- VTa in Pm$\bar{3}$m: PET-OMat-S (machine-learned potential) alloy formation energy referenced to the Im$\bar{3}$m phases of vanadium and tantalum 32.16 meV/atom